RPBE on rescaled PBEsol geometries run on iridium [Fm-3m], [001]-oriented step edge on the (110) face, obtained from the unreconstructed stepped (650) surface with single-layer steps and 14.9 Å terraces (remark: the same calculation in r2SCAN+rVV10 missed its lab check; not converged with the slab's thickness or the k-mesh) finished: step formation energy per period = 250 meV, step formation energy per length = 64.3 meV/Å
LDA on rescaled PBEsol geometries run on nickel [Fm-3m], close-packed B-type step (triangular microfacet) on the (111) surface, obtained from the unreconstructed stepped (553) surface with single-layer steps and 9.2 Å terraces (remark: the same calculation in r2SCAN+rVV10 missed its lab check) finished: step formation energy per period = 446 meV, step formation energy per length = 184.1 meV/Å
RPBE on rescaled PBEsol geometries run on rhodium metal [Fm-3m], [1-10]-oriented step edge on the (110) face, obtained from the unreconstructed stepped (5 5 -1) surface with single-layer steps and 9.4 Å terraces (remark: the same calculation in r2SCAN+rVV10 missed its lab check; not converged with the slab's thickness or the k-mesh) finished: step formation energy per period = -7 meV, step formation energy per length = -2.5 meV/Å
RPBE on rescaled PBEsol geometries run on TiN [Fm-3m], open step along [11-2] on the N-ended (111) surface, unreconstructed, one layer high, from the vicinal (243) surface with terraces 8.9 Å wide, lowest-energy edge termination in PBEsol at midway chemical potentials, whose least coordinated atom is N with 3 neighbours, with 1 fewer N atom per period than the crystal and its terraces would have (remark: the same calculation in r2SCAN+rVV10 missed its lab check; a single point with large forces left, so relaxing it would change the energy; the unreconstructed terrace may be unstable against steps) finished: step formation energy per period (chemical potentials midway between the pure elements' limits) = -1530 meV, step formation energy per length (chemical potentials midway between the pure elements' limits) = -291.8 meV/Å, step formation energy per period (Ti-rich, at pure Ti's chemical potential) = -3064 meV, step formation energy per period (N-rich, at pure N's chemical potential) = 5 meV